Calculated properties

compound  space group  case  method  remark  result
Sn2SiC  R3m  at 6 GPa  r2SCAN+rVV10  -  near-Fermi-level density of states (DOS, window half-width ≈ 0.2 eV) 0.365 states/eV per atom; average electron speed at the Fermi level 8.064 10⁵ m/s
layered LiTiO₂  R3̄m, no. 166  using the LiMoO₂ cell parameters  WC  -  calculated bandgap 0.00 eV
Al3PAsSb  Cm  -  PBE+D4  -  formation energy per atom -0.34 eV atom⁻¹
Sr₃Te₂O₉  R3̄c, no. 167  -  PET-MAD-S 1.6 (machine-learned potential)  without LO-TO splitting  highest Γ-point phonon frequency 760 cm-1